First-principles data

RPBE//rev-vdW-DF2 predicts that CH3F* → CH3* + F* on the Si-terminated Mo5Si3(110) surface (remark: a structure isn't fully relaxed; the reactant is unbound in this method, so this means little) has an activation barrier from the adsorbed reactant of 0.87 eV.

rev-vdW-DF2 predicts that the reaction Ru(Me-amd)2(CO)2* → Ru(CH3NC(CH3)NCH2)(Me-amd)(CO)2* + H* on Ru(0001) precovered with 12.6 Si per nm² (1.59 nm² cell, Me-amd: N,N'-dimethylacetamidinate) (remark: this method missed its lab check on clean surfaces' barriers; the surface itself rearranges; an adsorbed state may be short-lived; the layer has a lower arrangement that the search missed; the search may have missed a lower arrangement of the layer) has an activation barrier from the adsorbed reactant of 0.53 eV.

RPBE//rev-vdW-DF2 gives the reaction CCHCHCHC* → CHCHCHC* + C* on Ru/Si-terminated CsCl-type RuSi(110) precovered with 14.4 Si per nm² (0.97 nm² cell) (remark: the surface itself rearranges; the barrier may be too high, as the path starts above the reactants' lowest state; the layer rearranges into a higher form than its reference, and a lower one may exist) an activation barrier from the adsorbed reactant of 1.82 eV and a reverse activation barrier from the separately adsorbed products of 1.15 eV.

optB88-vdW//rev-vdW-DF2 predicts that the reaction OH* → H* + O* on Al/Cu-terminated η2-CuAl(001) (axes b < c < a) (remark: the same calculation in rev-vdW-DF2 missed its lab check) has an activation barrier from the adsorbed reactant of 0.96 eV.

r2SCAN+rVV10//rev-vdW-DF2 gives the surface reaction CH3CH2I(ads) → CH2CH2I(ads) + H(ads) on Rh(111) precovered with 1.9 ethylcyclopentadienyl groups per nm² (1.57 nm² cell) (remark: the same calculation in rev-vdW-DF2 missed its lab check on clean surfaces' barriers; the barrier may be too high, as the path starts above the reactants' lowest state; only an estimate, as no saddle converged; the slab's lower magnetic state isn't used; a reactant or product has no intact minimum; further bonds break past the saddle) an activation barrier from the adsorbed reactant of 0.91 eV.

r2SCAN+rVV10//rev-vdW-DF2 gives MoCl5* → MoCl4* + Cl* over Si-terminated tetragonal MoSi2(112) in the presence of 6.5 CH3 per nm² (1.24 nm² cell) (remark: the same calculation in rev-vdW-DF2 missed its lab check on clean surfaces' barriers; the surface itself rearranges; includes a transfer of charge that depends on the cell, and is probably overstated; it may split as it lands; the layer has a lower arrangement that the search missed; may include a further rebuilding of the surface) an activation barrier from the adsorbed reactant of 0.61 eV.

r2SCAN+rVV10//rev-vdW-DF2 gives the dissociation of adsorbed WO2Cl2 into adsorbed WO2Cl and Cl on W-covered, Si-terminated tetragonal WSi2(112) (18.5 W nm⁻²) (1.24 nm² cell) (remark: the same calculation in rev-vdW-DF2 missed its lab check on clean surfaces' barriers; the surface itself rearranges; an adsorbed state may be short-lived; it may split as it lands; the layer is metastable) an activation barrier from the adsorbed reactant of 0.46 eV.

optB88-vdW//rev-vdW-DF2 predicts that the elementary step CO2* → CO* + O* at the Si/Ti-terminated (0001) surface of Ti5Si3 (remark: the same calculation in rev-vdW-DF2 missed its lab check; the program warned about an electronic state; the saddle is mainly another motion than the bond's breaking) has an activation barrier from the adsorbed reactant of 0.49 eV and an energy of the transition state relative to the gas-phase reactant of -1.76 eV.

RPBE//rev-vdW-DF2 predicts that Al(C2H5)Br* → Al(C2H5)* + Br* on the Al-terminated D0₂₃ ZrAl3(110) surface has an activation barrier from the adsorbed reactant of 0.05 eV.

r2SCAN+rVV10//rev-vdW-DF2 gives the reaction Hf(N(CH3)2)2(NH2)(Cp)* → Hf(N(CH3)2)(NH2)(Cp)* + N(CH3)2* on Hf/N-terminated HfN(100) (remark: the same calculation in rev-vdW-DF2 missed its lab check) an activation barrier from the adsorbed reactant of 0.62 eV.

r2SCAN+rVV10//rev-vdW-DF2 gives the reaction Ir(C2H4)2(Cp)* → Ir(C2H4)(Cp)* + C2H4* on Ir(211) precovered with 4.4 CO per nm² (1.82 nm² cell) (remark: the same calculation in rev-vdW-DF2 missed its lab check on clean surfaces' barriers; an adsorbate's ring lies on the surface, and has nearly left its metal; the barrier may be far too high, as the path may not begin at the reactant's lowest pose) an activation barrier from the adsorbed reactant of 0.98 eV and a reverse activation barrier from the separately adsorbed products of 2.19 eV.

RPBE//rev-vdW-DF2 gives the reaction Cu(acac)2* → Cu(acac)* + acac* on Al-terminated θ-CuAl2(001) precovered with 3.8 CH3 per nm² (1.83 nm² cell, acac: acetylacetonate) (remark: the surface itself rearranges; an adsorbed state may be short-lived; it may split as it lands; the search may have missed a lower arrangement of the layer) an activation barrier from the adsorbed reactant of 0.33 eV.

optB88-vdW//rev-vdW-DF2 gives the surface reaction MoBr4_ads → MoBr3_ads + Br_ads on Mo(110) with 7.1 × 10¹⁴ cm⁻² of preadsorbed CH3 (1.12 nm² cell) (remark: the same calculation in rev-vdW-DF2 missed its lab check on clean surfaces' barriers) an activation barrier from the adsorbed reactant of 0.37 eV and an energy of the transition state relative to the gas-phase reactant of -1.00 eV.

rev-vdW-DF2 gives the elementary step *Si2Cl6 → *SiCl2SiCl3 + *Cl on the Ni/Si-terminated (010) facet of NiSi in the cell setting with b < a < c (remark: this method missed its lab check; DFT didn't follow the whole path) an activation barrier from the adsorbed reactant of 0.27 eV and an energy of the transition state relative to the gas-phase reactant of -0.27 eV.

optB88-vdW//rev-vdW-DF2 gives H elimination from AlH(N(CH3)3)* on Al-terminated NiAl(100), yielding Al(N(CH3)3)* + H* (remark: the same calculation in rev-vdW-DF2 missed its lab check) an activation barrier from the adsorbed reactant of 0.29 eV.

r2SCAN+rVV10//rev-vdW-DF2 predicts that the dissociation of adsorbed CH2CHN(CH2)CH2 into adsorbed CH2CHNCH2 and CH2 on the Al-terminated Ni2Al3(10-11) surface (remark: the same calculation in rev-vdW-DF2 missed its lab check) has an activation barrier from the adsorbed reactant of 1.75 eV.